First-principles data

Task: estimate the harmonic transition-state theory on RPBE//rev-vdW-DF2 result for the surface reaction SiF₂_ads → SiF_ads + F_ads on Mo(110) with 10.7 × 10¹⁴ cm⁻² of preadsorbed O (slab cell with a surface area of 1.12 nm²) (remark: the layer has a lower arrangement that the search missed; the layer rearranges into a higher form than its reference, and a lower one may exist; any barrier to entering the layer is left out).
Answer: log10 of the reaction probability per collision from the gas (300 °C, if the layer doesn't block it) -3.2